First-principles data

We ran DFT-r2SCAN on DyNi2B2 [C2/c] and found that its compression modulus is 175 GPa.

We ran DFT-r2SCAN on Zr3PdPt2ZnIn2 [Amm2] and found that its compression modulus is 145 GPa.

When GeSr4Te5 [I4] is calculated with r²SCAN+rVV10, the compression modulus is 36 GPa.

When CaGa2MoO6 [C2/c] is calculated with r²SCAN+U, the compression modulus is 158 GPa.

We ran DFT-r2SCAN on C3GeNb4 [P63/mmc] and found that its compression modulus is 238 GPa.

We ran DFT-r2SCAN on AlFe2GaMn2Ni2 [P-4m2] and found that its compression modulus is 153 GPa.

We ran r²SCAN+rVV10 on C16H15NO [P1] and found that its compression modulus is 11 GPa.

When NaSn [I41/acd] is calculated with DFT-r2SCAN, the compression modulus is 19 GPa.